{"formula": "In4AlP4As", "sg": "I-4m2", "xc": "MACE-MPA-0 (machine-learned potential)", "E_f [eV/atom]": -0.30}
{"formula": "Cu₂Pt₉Fe", "sg": "P4/mmm", "xc": "SOGGA", "magnetization M [Bohr magnetons per atom]": 0.33}
{"formula": "Ta2Co2Al", "sg": "P4/mbm", "xc": "DFT (PBEsol)", "N(E) within ~0.2 eV of E_F [states/eV per atom]": 0.615}
{"formula": "MgZr2ScRu2", "sg": "I4/mmm", "xc": "vdW-DF", "N(E) within ~0.4 eV of E_F [states/eV per atom]": 0.660}